Computed values

- BeZnSeTe (R3m), +4.5% [1-100] uniaxial strain: hybrid DFT (HSE06) calculated smallest direct gap 2.117 eV
- ordered Hg0.25Zn0.5Cd0.25Te (Pm): GLLB-SC hole mass (harmonic mean over directions) 0.155 m_e
- ordered Na0.2K0.4Rb0.4F (C2/m): r2SCAN+SOC volume 19 Å³/atom
- BaSr2Pb3S6 (C2/m), using the BaCa2Pb3S6 cell parameters: hybrid DFT (HSE06) calculated band gap 2.5 eV
- BeCN2 (I-4m2): WC (remark: doubtful) hole mass (harmonic mean over directions) 0.754 m_e
- SrPbCl4 (P4/mmm): AM05 energy of formation -1.8 eV/atom
- CaSc2Au3 (P4/mmm): rSCAN density of states within about 0.2 eV of the Fermi level 0.661 states/eV per atom
- HfNb3S6 (R-3): MACE-MPA-0 (machine-learned potential) volume 22 Å³/atom
- Ru3As7P5 (P1), +2% [010] uniaxial strain: DFT (r2SCAN) calculated smallest direct gap 1.232 eV
- Fr2NbSeCl5 (I4mm): DFT (PBEsol) static permittivity 7
- TiGeTe (P4/nmm), using the HfGeTe cell parameters: hybrid DFT (HSE06) (remark: without LO-TO splitting) top optical phonon 248 cm-1
- V3Rh2Pt (P4/mmm): DFT (r2SCAN) lattice constant a 2.705 Å, lattice constant c 11.15 Å, density 11.27 g/cm³, mean distance to the nearest neighbour 2.651 Å
- VB (Pnma): DFT (PBEsol) lowest optical phonon at the zone centre (negative if imaginary) 274.7 cm⁻¹
- ZnPt2In (Pmm2), under biaxial strain of +0.5% in the (010) plane: rMS-RPBEl density of states within about 0.2 eV of the Fermi level 0.267 states/eV per atom, mean Fermi velocity 10.50 10⁵ m/s, energy relative to the unstrained cell 0.650 meV/atom, mean in-plane stress, positive in tension 1.184 GPa
- BiGaO2S (P4mm): DFT (r2SCAN) hole mass (harmonic mean over directions) 0.731 m_e
- BaMgOS (P63mc): DFT (PBEsol) energy of formation -2.2 eV/atom